Within r2SCAN meta-GGA, HgSnAs2 (space group I-42d) is found to have a density of 6.83 g cm⁻³, a formation energy ΔEcp relative to the most competing phases of -7 meV/atom, a cohesive energy Ec of 2.41 eV per atom and a DOS(EF) of 0.01 per eV per atom.
Within r2SCAN meta-GGA, HfZrTiMo₃ (space group P-6m2) is found to have a density of 9.25 g cm⁻³, a cohesive energy Ec of 5.73 eV per atom and a DOS(EF) of 0.77 per eV per atom.
Ag₂HfVO₅ (space group P4/nmm) was studied in r2SCAN+U, where its density equals 7.48 g cm⁻³, its formation energy ΔEcp relative to the most competing phases equals 185 meV/atom and its DOS(EF) equals 0.21 per eV per atom.
Ti₂AsF (space group P4bm) was studied in r2SCAN+rVV10, where its density equals 4.94 g cm⁻³, its formation energy ΔEcp relative to the most competing phases equals 159 meV/atom, its cohesive energy Ec equals 5.19 eV per atom and its DOS(EF) equals 0.46 per eV per atom.
Within r2SCAN meta-GGA, Ag₂Zn₃O₄ (space group Pna2₁) is found to have a density of 6.78 g cm⁻³, a formation energy ΔEcp relative to the most competing phases of 39 meV/atom and a cohesive energy Ec of 3.49 eV per atom.
Within r2SCAN meta-GGA, FeRu3Al2 (space group P-3m1) is found to have a density of 8.71 g cm⁻³, a formation energy ΔEcp relative to the most competing phases of 11 meV/atom, a cohesive energy Ec of 5.62 eV per atom and a DOS(EF) of 0.73 per eV per atom.
Sc₃O₄ (space group P-1) was studied in r2SCAN meta-GGA, where its density equals 3.65 g cm⁻³, its formation energy ΔEcp relative to the most competing phases equals 85 meV/atom and its cohesive energy Ec equals 6.94 eV per atom.
Ti₇Ru₆Os₃Sb₄ (space group R-3m) was studied in r2SCAN meta-GGA, where its density equals 10.27 g cm⁻³, its formation energy ΔEcp relative to the most competing phases equals 25 meV/atom and its cohesive energy Ec equals 5.92 eV per atom.
Y₂ZrGeSe₆ (space group P-1) was studied in r2SCAN+rVV10, where its density equals 5.55 g cm⁻³, its formation energy ΔEcp relative to the most competing phases equals 41 meV/atom and its cohesive energy Ec equals 5.07 eV per atom.
ScAsS (space group Pnma) was studied in r2SCAN meta-GGA, where its density equals 4.62 g cm⁻³, its formation energy ΔEcp relative to the most competing phases equals 53 meV/atom, its cohesive energy Ec equals 4.79 eV per atom and its DOS(EF) equals 0.01 per eV per atom.
SrCoMoN₃ (space group Cc) was studied in r2SCAN meta-GGA, where its density equals 5.67 g cm⁻³, its formation energy ΔEcp relative to the most competing phases equals 104 meV/atom and its cohesive energy Ec equals 4.99 eV per atom.
LiBiHg₄S₃ (space group P-43m) was studied in r2SCAN+rVV10, where its density equals 7.65 g cm⁻³, its formation energy ΔEcp relative to the most competing phases equals 350 meV/atom and its cohesive energy Ec equals 1.91 eV per atom.
ZnPdGa₂Te₅ (space group Pnc2) was studied in r2SCAN+rVV10, where its density equals 6.03 g cm⁻³, its formation energy ΔEcp relative to the most competing phases equals 61 meV/atom and its cohesive energy Ec equals 3.13 eV per atom.
SrLaCoSbO6 (space group R3) was studied in r2SCAN+U, where its density equals 6.53 g cm⁻³.
ZnBe₃Mo₄N₈ (space group R3m) was studied in GGA-PBEsol, where its density equals 6.70 g cm⁻³ and its formation energy ΔEcp relative to the most competing phases equals 39 meV/atom.
When MnS2 (hauerite, Pa-3) is measured, the density is 3.46 g/cm³ (specific gravity). MnS2 (space group Pa-3) was studied in DFT-LDA, where its density equals 5.04 g cm⁻³, its formation energy ΔEcp relative to the most competing phases equals 113 meV/atom and its DOS(EF) equals 0.75 per eV per atom.
V₂MoO₈ (space group P2₁/m) was studied in r2SCAN+rVV10, where its density equals 3.96 g cm⁻³, its formation energy ΔEcp relative to the most competing phases equals 28 meV/atom and its cohesive energy Ec equals 5.84 eV per atom.
Within r2SCAN meta-GGA, Y2TiAl (space group Immm) is found to have a density of 4.11 g cm⁻³, a formation energy ΔEcp relative to the most competing phases of 76 meV/atom, a cohesive energy Ec of 4.32 eV per atom and a DOS(EF) of 0.91 per eV per atom.
PdPtCu₂ (space group Fm-3m) was studied in r2SCAN meta-GGA, where its density equals 13.37 g cm⁻³, its formation energy ΔEcp relative to the most competing phases equals 20 meV/atom, its cohesive energy Ec equals 4.53 eV per atom and its DOS(EF) equals 0.96 per eV per atom.
Within r2SCAN meta-GGA, Ag₃RhHfO₅ (space group C2/m) is found to have a density of 8.18 g cm⁻³, a formation energy ΔEcp relative to the most competing phases of 69 meV/atom and a cohesive energy Ec of 4.87 eV per atom.
Within r2SCAN meta-GGA, BaPd6TiSe2S6 (space group R-3) is found to have a density of 6.34 g cm⁻³, a formation energy ΔEcp relative to the most competing phases of 78 meV/atom, a cohesive energy Ec of 4.19 eV per atom and a DOS(EF) of 0.54 per eV per atom.
RbK₂LiGe₃Si (space group Pnma) was studied in r2SCAN meta-GGA, where its density equals 2.88 g cm⁻³, its formation energy ΔEcp relative to the most competing phases equals 6 meV/atom and its cohesive energy Ec equals 2.82 eV per atom.
As measured, Fe2(SO4)2O(H2O)8 (hohmannite, P-1) has a density of 2.25 g/cm³ (X-ray density from cell). Fe₂O(SO₄)₂·8H₂O (space group P-1) was studied in r2SCAN+U+rVV10, where its density equals 2.14 g cm⁻³ and its formation energy ΔEcp relative to the most competing phases equals 24 meV/atom.
Ba₃Fe₂Sc₂Ge₂O₅ (space group I4/mmm) was studied in r2SCAN meta-GGA, where its density equals 5.59 g cm⁻³, its formation energy ΔEcp relative to the most competing phases equals 37 meV/atom, its cohesive energy Ec equals 5.56 eV per atom and its DOS(EF) equals 0.17 per eV per atom.
Within r2SCAN+rVV10, B₂PS (space group P-3m1) is found to have a density of 2.75 g cm⁻³, a formation energy ΔEcp relative to the most competing phases of 73 meV/atom and a cohesive energy Ec of 5.23 eV per atom.
Within r2SCAN meta-GGA, AlTiTaN₄ (space group P4₁22) is found to have a density of 6.79 g cm⁻³, a formation energy ΔEcp relative to the most competing phases of 187 meV/atom and a cohesive energy Ec of 6.39 eV per atom.
HoGaBr₆ (space group C2/m) was studied in r2SCAN+rVV10, where its density equals 4.44 g cm⁻³ and its formation energy ΔEcp relative to the most competing phases equals 8 meV/atom.
Within r2SCAN+rVV10, Ti₂VMoTe₅ (space group P2₁/m) is found to have a density of 6.61 g cm⁻³, a formation energy ΔEcp relative to the most competing phases of 77 meV/atom, a cohesive energy Ec of 4.32 eV per atom and a DOS(EF) of 0.38 per eV per atom.
Within r2SCANh, CoCr4Te8 (space group P-3m1) is found to have a density of 6.50 g cm⁻³.
Experimentally, RbCl (Fm-3m) has a cohesive energy of 151.6 kcal/mol. Experimentally, RbCl (phase not stated) has a density of 2800 kg/m³ (cubic). Within r2SCAN+rVV10, RbCl (space group Pm-3m) is found to have a density of 3.42 g cm⁻³, a formation energy ΔEcp relative to the most competing phases of -357 meV/atom and a cohesive energy Ec of 3.35 eV per atom.
ScRuMoO₆ (space group C2) was studied in r2SCAN meta-GGA, where its density equals 5.59 g cm⁻³, its formation energy ΔEcp relative to the most competing phases equals 71 meV/atom and its cohesive energy Ec equals 5.93 eV per atom.
Within r2SCAN+rVV10, ordered Hg₀.₅Zn₀.₅S (space group Pna2₁) is found to have a density of 6.18 g cm⁻³, a formation energy ΔEcp relative to the most competing phases of 26 meV/atom and a cohesive energy Ec of 2.73 eV per atom.